First-principles data

At the DFT-PBEsol level, a (110)-oriented surface of Ga3NiRh2 (space group P4/mmm) (film thickness 8.5 Å) shows a computed band-gap energy of 0.00 eV.
According to DFT (LDA), MgK2H3F (space group Immm) has a mh* (harmonic average over directions) of 1.500 m_0.
According to BEEF-vdW, Hf3Rh2CuGaAl2 (space group Amm2) (remark: doubtful: it includes the strain energy of another functional's geometry) has a heat of formation of -0.68 eV per atom.
At the DFT-PBEsol level, In3Cs (space group I-4m2) (remark: doubtful: the average over energy may be far from the value at the Fermi level itself, and can even change the other way) shows a density of states within about 0.4 eV of the Fermi energy of 0.240 states/eV per atom.
At the DFT-PBEsol level, Zn2MgCaSe4 (space group Amm2) (remark: doubtful) shows a mh* (harmonic average over directions) of 1.616 m_0.
At the DFT-HSE06 level, Mn substituting for V (site 1 of 4) in TiV8Mo3 (space group P3m1) (1 in 24) shows a density of states within about 0.4 eV of the Fermi energy of 0.436 states/eV per atom.
According to r2SCAN+SOC, a (11-20)-oriented surface of ordered Ga0.2Al0.8P0.4As0.6 (space group R3m) (film thickness 5.9 Å) has a surface formation energy of 0.94 J/m².
At the SOGGA11 level, a neutral interstitial F atom in W6PCl17 (space group Imm2) (24-atom supercell) shows a total magnetization of the cell of 1 Bohr magnetons and a largest single-site spin moment (m_max) of 0.625 Bohr magnetons.